DFT results

compound & symmetry & system & theory & result \\
\hline
orthorhombic AuBeSb & Cmc2$_{1}$, No. 36 & Mg atom occupying an Au lattice site, 1 in 8 & MACE-MPA-0 (machine-learned potential) & substitution energy -0.15 eV \\
tetragonal ordered Ge$_{0.5}$Si$_{0.5}$O$_{2}$(100) & P$\bar{4}$2$_{1}$m, No. 113 & 6.5 Å film & DFT (PBE) & electron affinity 5.48 eV \\